Simulation summary

* monoclinic BPON<sub>2</sub> (space group Cc): r2SCAN meta-GGA formation energy per atom -1.32 eV atom⁻¹
* cubic TaBaO<sub>3</sub> (space group Pm-3m): r2SCAN+rVV10, from the Fermi surface average plasma frequency 4.94 eV
* Tl3Ta2O6 (space group P63/mcm): r2SCAN+rVV10, for the best-conducting or the mean polarisation interband onset energy (interband ε₂ = 1, best-conducting or average polarisation) 1.17 eV, lowest plasmon energy ħω_p (highest-conductivity or averaged polarization) 3.14 eV
* monoclinic Mg<sub>5</sub>LaSb<sub>9</sub>Se<sub>9</sub>S<sub>11</sub> (space group Cm): r2SCAN meta-GGA bulk modulus B 23 GPa